Simulation summary

| formula | symmetry | case | functional | remark | result |
|---|---|---|---|---|---|
| ZnGa$_{2}$S$_{4}$ (zinc gallium sulfide) | P$\bar{1}$, #2 | - | DFT-r2SCAN | - | bulk modulus 46 GPa |
| HfFeP | Pnma | (210) surface, no spin | DFT-PBEsol | - | work function 4.1 eV |
| MgOs$_{2}$O$_{6}$(01$\bar{1}$2) surface | R3, #146 | - | DFT-r2SCAN | may be polar | surface energy 1.5 J/m² |
| RbPO3 | Immm | - | an optimally tuned hybrid with spin-orbit coupling | - | theoretical band gap 9.1 eV |
| Cu$_{2}$ZnO$_{4}$ | Fd$\bar{3}$m, #227 | - | DFT-HSE06 | - | theoretical least direct gap 2.19 eV; density 6.04 g/cm³; energy above competing phases 125 meV/atom |
| La$_{2}$Sn$_{2}$Te | Amm2, #38 | - | DFT-r2SCAN | - | density 6.65 g/cm³; energy above competing phases 48 meV/atom; cohesive energy 4.48 eV/atom; states at Fermi level 0.57 per eV per atom |
| Li$_{16}$FeTi$_{6}$NbSi$_{8}$O$_{39}$(O$_{2}$) | Pm, #6 | - | DFT-r2SCAN | - | formation energy -2.8 eV per atom |
| Cs$_{2}$CuNbS$_{4}$(010) surface | Imm2, #44 | - | DFT-r2SCAN | - | surface energy 0.2 J/m² |
| Ti4ZnN2 | Cmcm | (130) surface | DFT-r2SCAN | - | surface energy 1.9 J/m² |
| Zr$_{4}$Ta$_{17}$Mn$_{16}$ | I4/mmm, #139 | - | DFT-r2SCAN | - | bulk modulus 183 GPa |
| vanadium(IV) oxide(M1) | P2$_{1}$/c, #14 | u: 2.9, bands: r2scan, kelvin: 600 | r2SCAN+DMFT on the frontier bands at 600 K with U = 2.9 eV | - | instantaneous local moment along one axis by DMFT on the frontier bands 1 μB |
| LiAlTiSe$_{4}$ | I$\bar{4}$, #82 | - | HSEsol | - | formation energy -1.1 eV per atom |
| VBi | Cmcm | - | r2SCAN+rVV10 | - | density 9.46 g/cm³; cohesive energy 3.72 eV/atom; states at Fermi level 0.091 per eV per atom |
| Nb$_{6}$Mn$_{6}$BeSi$_{5}$ | P$\bar{6}$2m, #189 | u: 6.5, j: 0.84, double counting: fixed, bands: r2scan, kelvin: 660 | r2SCAN+DMFT at 660 K with U = 6.5 eV, J = 0.84 eV and a fixed double counting, paramagnetic | - | paramagnet's gap by DMFT 0.0 eV; paramagnet's largest lasting local moment along one axis by DMFT 1.25 μB; largest instantaneous local moment along one axis by DMFT 2.38 μB |
| BaTi$_{2}$Se$_{5}$ | Cm, #8 | - | DFT-r2SCAN | - | magnetic moment 0.0 μB per atom |
| TiTe3 | P21/m | (10-1) surface | r2SCAN+rVV10 | - | surface energy 0.2 J/m² |
| trirutile Ta$_{2}$VO$_{6}$ | - | start: HSE06 | spin-polarised G₀W₀@HSE06 | - | margin from the conduction edge up to the lowest empty d level by G0W0 from HSE06 0.00 eV |
| Nb$_{2}$BN(010) surface | Cmcm, #63 | - | DFT-r2SCAN | - | surface energy 1.7 J/m² |
| AlV14N15 | R3m | - | DFT-r2SCAN | - | shear modulus 278.9 GPa; Young's modulus 661 GPa |
| NaFeCuAsTe | P3m1, #156 | - | DFT-r2SCAN | - | gain of a non-collinear order over the lowest collinear one 23.9 meV per magnetic atom; gain of a non-collinear order with the crystal held 33.2 meV per magnetic atom; gain of a non-coplanar order over the lowest flat or collinear one 0.0 meV per magnetic atom; gain of the lowest order found, collinear or not, over the try's own 23.9 meV per magnetic atom; angle between the nearest spins that lie on no one line 120 °; net moment per magnetic atom with spins free to turn 0.00 μB |
| Sr$_{4}$NiO$_{5}$ | C2/m, #12 | spin polarization neglected | r2SCAN+U | - | formation energy -2.6 eV per atom |
| GdCu$_{2}$AlCr$_{8}$S$_{16}$ | P$\bar{4}$m2, #115 | - | DFT-r2SCAN | - | largest atomic moment 6.98 μB; magnetisation 0.00 T; lead of parallel spins over the best other order -5 meV per magnetic atom |
| SrV$_{2}$O$_{5}$ | P2$_{1}$2$_{1}$2$_{1}$, #19 | - | r2SCAN+U | - | magnetic moment 0.2 μB per atom |
| CuMnGaO$_{3}$ | P3m1, #156 | - | r2SCAN+U | - | volume 12 Å³ per atom |